Calculated properties

Within HSE06+D3, Lu2S3 [R-3m] (+1% (0001) biaxial strain) is found to have a (0001) out-of-plane strain of -0.425 %. As2S2Se [R3m] (+1% (0001) biaxial strain) was studied in HSE06+D3, where its (0001) out-of-plane strain equals -0.796 %. Within DFT-r2SCAN, Al7PAs6 [R3m] (-1% (0001) biaxial strain) is found to have a (0001) out-of-plane strain of 0.518 %. Co2AlSi2 [P-3m1] (-2% (0001) biaxial strain) was studied in DFT-r2SCAN, where its (0001) out-of-plane strain equals 1.135 %. Within HSE06+D3, In5Ga3Te4Se4 [P3m1] (-1.5% (0001) biaxial strain) is found to have a (0001) out-of-plane strain of 1.539 %. Within r²SCAN+D3(BJ), Ga4Al4TeSe7 [P3m1] (+1.5% (0001) biaxial strain) is found to have a (0001) out-of-plane strain of -0.858 %. NaRuBiSbO6 [R3] (-1.2% (0001) biaxial strain) was studied in DFT-r2SCAN, where its (0001) out-of-plane strain equals 1.403 %. Within r²SCAN+D3(BJ), ordered GaTe0.5Se0.5 [P6_3mc] (+1.6% (0001) biaxial strain) is found to have a (0001) out-of-plane strain of -0.951 %. Within DFT-r2SCAN, AlGa3AsSb3 [P3m1] (+1% (0001) biaxial strain) is found to have a (0001) out-of-plane strain of -0.362 %. SnSiTe3 [P-31m] (+1.5% biaxial strain in the (0001) plane) was studied in r²SCAN+rVV10, where its (0001) out-of-plane strain equals -1.420 %. Al5B2P2As5 [R3m] (+1% (0001) biaxial strain) was studied in DFT-r2SCAN, where its (0001) out-of-plane strain equals -0.433 %. Within DFT-HSE06, LiAgC2 [P-6m2] (+3% (0001) biaxial strain) is found to have a (0001) out-of-plane strain of -0.035 %.